Computed values

Compound & Space group & System & Functional & Result & measured \\
\hline
CuCl2 & R-3m & - & PBE+D3(BJ) & unit-cell edge length a 3.487 angstrom; c 16.68 angstrom; theoretical density 3.815 g/cm3; average nearest-neighbour interatomic distance 2.420 angstrom; closest interatomic contact involving copper 2.420 angstrom & CuCl2 (phase not stated): density = 3.4 g/cm³ (monoclinic crystals) \\
cadmium sulphide (CdS) & P6$_3$/mmc & +1% isotropic strain within the (11$\bar{2}$0) plane & DFT (PBE) & unit-cell edge length a 3.897 angstrom; c 6.537 angstrom; theoretical density 5.640 g/cm3; average nearest-neighbour interatomic distance 2.759 angstrom; d$_{min}$(Cd–first shell) 2.759 angstrom; distance from cadmium to the furthest atom in its first coordination sphere 2.795 angstrom & unstrained CdS (wurtzite, zincblende): density = 4.82 g/cm³ (300 K) \\